Formula & System & Functional & Remark & ¹⁷O quadrupolar coupling constant C_Q [MHz] & EFG tensor asymmetry \\
\hline
underdense amorphous InGaZnO4 of density 4.75 g/cm³ & O atom (of a hydroxyl; neighbours Zn at 2.03 Å (which has 4 O), Zn at 2.09 Å (4 O), In at 2.15 Å (5 O); H at 0.980 Å; 0.98 Å from the defect) at interstitial H (charge +1; as a hydroxyl; nearest metals Zn at 2.4 Å, In at 2.5 Å, Zn at 2.8 Å, Zn at 2.9 Å and Ga at 3.2 Å) & r2SCAN & such values missed their lab check; a learned potential made the glass; includes a lasting rearrangement of the glass & -5.19 & 0.77 \\